First-principles data

- tetragonal (P42/nmc) ZrO2 with Cr on 18.8% of the cation sites and compensating vacancies on 4.69% of the O sites, stress-free, one quasi-random Zr26Cr6O61 cell: r²SCAN (remark: the same calculation in r2SCAN+rVV10 missed its lab check; the tetragonal cell is distorted, and is tetragonal only on average) mean static permittivity (at fixed strain) 28.9, lowest principal static permittivity (at fixed strain) 23.7, middle principal static permittivity (at fixed strain) 27.8, highest principal static permittivity (at fixed strain) 35.3
- an isolated pair of neutral Re and Pb atoms, lowest electronic state found, classical scattering by the repulsive part of the potential, by centre-of-mass energy: scalar-relativistic MP2 (remark: not checked against measurements; less sure, as one determinant describes the pair poorly) momentum-transfer cross section (at 100 eV) 6.05 Å², momentum-transfer cross section (at 300 eV) 3.96 Å²
- amorphous In-Ga-Zn-O (In:Ga:Zn = 2:2:1), O atom (bonded to 2 In, 1 Ga and 1 Zn at 1.92 to 2.28 Å), defect-free, quenched sample 1: LAK on r²SCAN geometries (remark: such values missed their lab check; a learned potential made the glass) quadrupole coupling C_Q of ¹⁷O 3.59 MHz
- a-HfO2 with a surface OH coverage of 6.7 per nm², reaction [C2H5O]* + HfCp(NMe2)3 → NMe2* + [C2H5O]Hf(C5H5)(NMe2)2 (HfCp(NMe2)3 = (cyclopentadienyl)tris(dimethylamido)hafnium) at a full inhibitor layer of ethanol (bound by EtOH + OH* → C2H5O* + H2O; 5.9 per nm²), 1.19 nm² cell: rev-vdW-DF2//r²SCAN+rVV10 (remark: not checked against measurements; a higher saddle may lie on the way; from a constrained structure, not a true saddle; one patch of a glass that a learned potential made; the constraint may raise the top) transition-state energy (relative to the separated reactants) 2.57 eV, activation barrier (from the adsorbed state) 3.27 eV
- SiH* → H* + Si* on F-precovered Mo(110) (10.7 F/nm²), 1.12 nm² cell: harmonic transition-state theory on r²SCAN+rVV10//rev-vdW-DF2 (remark: the same calculation in rev-vdW-DF2 missed its lab check on clean surfaces' barriers; the layer rearranges into a higher form than its reference, and a lower one may exist; the layer has a lower arrangement that the search missed; the saddle is mainly another motion than the bond's breaking) log10 of the forward rate constant in s⁻¹ (200 °C) 10.4, log10 of the forward rate constant in s⁻¹ (300 °C) 10.8, log10 of the forward rate constant in s⁻¹ (400 °C) 11.2, log10 of the backward rate constant in s⁻¹ (300 °C, per site at unit coverages) 9.9
- pristine (100) surface of TiN, reaction MoCl5 → MoCl4* + Cl* at a full inhibitor layer of butylamine (bound by BuNH2 → C4H10N* + ½ H2; 5.6 per nm²), 1.78 nm² cell: r²SCAN+rVV10 (remark: not checked against measurements; from a constrained structure, not a true saddle; the adsorbed precursor is ionized, so this holds only at about one per cell) activation barrier (from the adsorbed state) 0.09 eV
- amorphous In-Ga-Zn-O (In:Ga:Zn = 1:2:1), O atom (bonded to 1 In, 1 Ga and 1 Zn; 2.86 Å from the defect) at an O vacancy (charge 0; the missing O was bonded to 3 Ga; nearest metals Ga at 1.6 Å, Ga at 1.8 Å, Ga at 2.4 Å, Zn at 2.7 Å and Ga at 3.5 Å): LAK on r²SCAN geometries (remark: such values missed their lab check; a learned potential made the glass) quadrupole coupling C_Q of ¹⁷O 5.48 MHz
- HfF4(100), reaction Hf* + 4 F* + 2 HCl(g) → Hf vacancy + HfF2Cl2(g) + 2 HF(g) at a top Hf atom (originally bonded to 6 F), 1.52 nm² cell: rev-vdW-DF2//r²SCAN+rVV10 (remark: r2SCAN+rVV10 missed its lab check on which materials etch) overall reaction energy per atom removed 3.11 eV
- InCp adsorbed on bare β-Ga2O3(010), coverage 0.73 per nm², intact: ωB97M-V//r²SCAN+rVV10 (remark: not checked against measurements; partly dissociated, with a bond stretched by over 18%; the surface is metastable, as it has a lower form) adsorption energy (negative if bound) -2.32 eV
- amorphous In-Ga oxide (In:Ga = 1:2), O atom (neighbours Ga at 1.92 Å (which has 5 O), In at 2.12 Å (6 O), In at 2.12 Å (4 O); 4.43 Å from the defect) at an O vacancy holding one H (charge 0; as H on metal; the missing O was bonded to 1 In and 2 Ga; nearest metals Ga at 1.6 Å, Ga at 1.7 Å, In at 2.9 Å, Ga at 3.1 Å and Ga at 3.2 Å): r²SCAN (remark: not checked against measurements; a learned potential made the glass; this form is never the stable one in HSE06) isotropic ¹⁷O hyperfine coupling -47.6 MHz, principal ¹⁷O hyperfine value (smallest in size) -36.5 MHz, principal ¹⁷O hyperfine value (middle in size) -36.7 MHz, principal ¹⁷O hyperfine value (largest in size) -69.6 MHz
- three-Ga-backed N dangling-bond trap near the Al2O3-on-GaN(0001) interface, 1.1 Å into the GaN from interface 2, the N face, (000-1), of GaN against Al2O3, total charge 0, reaction: N-H + H′2 → N-H′ + HH′: RPBE (remark: one path at one site in one model; not checked against measurements) forward barrier 1.76 eV, reverse barrier 1.76 eV, reaction energy (final less initial state) 0.00 eV
- isolated neutral Rh–Te atom pair, lowest electronic state found: scalar-relativistic r²SCAN highest occupied orbital energy (1.4 Å apart) -4.95 eV, highest occupied orbital energy (1.5 Å apart) -4.76 eV, highest occupied orbital energy (1.6 Å apart) -4.72 eV, highest occupied orbital energy (1.8 Å apart) -4.82 eV, highest occupied orbital energy (2 Å apart) -5.16 eV, highest occupied orbital energy (2.2 Å apart) -5.14 eV